Calculations on the O-site F dopant in low-density a-InGaZnO4 (4.75 g/cc) (oxygen site, original nearest neighbors: Ga 1.82 Å, In 2.07 Å, In 2.17 Å) with HISS (remark: a learned potential made the glass; not checked against measurements; one site in one model) yield a reaction energy of filling the O vacancy (negative if favourable) (from ½F2, charge 0 when empty and +1 when filled, Fermi level at the conduction band minimum) of -3.87 eV and a reaction energy of filling the O vacancy (negative if favourable) (from ½F2, charge +2 when empty and +1 when filled, Fermi level at the conduction band minimum) of -6.64 eV.